Calculated properties

* double perovskite strontium aluminum tantalate, Ag-on-Ta substitution, 1-in-4 replacement: r2SCAN meta-GGA substitutional energy 13.67 eV
* In₅NP₃As in No. 8, (010) face, film 6.1 angstroms in thickness: GGA-PBEsol theoretical Eg 0.72 eV
* Ca-Zn-Al compound CaZn₂Al₂ in No. 139, neutral Ca vacancy, 25-atom host supercell, chemical potentials taken from the elemental phases: GGA-PBEsol energy of formation 3.34 eV
* CoPTe in No. 61: HSEsol theoretical Eg 0.88 eV
* Ni-Sn compound NiSn₃ in No. 176, (0001) face, film 7.9 angstroms in thickness: GGA-PBEsol theoretical Eg 0.00 eV
* CrAlF₆ (chromium aluminum fluoride) in No. 148, (11-20) face, film 5.0 angstroms in thickness: HSE06 hybrid DFT E_vac − E_CBM 5.78 eV
* Ge3Si3N8 in Cc, neutral Ge vacancy (site 1 of 3), 28-atom cell: PBE0 theoretical maximum bandgap in the neighbourhood of the Fermi energy 2.738 eV, theoretical energy gap between occupied and unoccupied states 2.305 eV, total magnetic moment per cell 2 Bohr magnetons, max. atomic spin moment ms 0.698 Bohr magnetons
* AgNCO in No. 11, Ta-on-Ag substitution, 1-in-8 replacement: r2SCAN+D3(BJ) total magnetic moment per cell 2 Bohr magnetons